First-principles data

- InAl₂NP₂ (Imm2), neutral vacant In site (Va_{In}), 30-site supercell, all Δμ = 0 relative to the elemental phases: DFT (LDA) (remark: doubtful: it includes the strain energy of another functional's geometry) E_f 4.45 eV
- CdSn₃Te₄ (Pm3̄m): DFT-r2SCAN average volume per atom 31.1 A^3/atom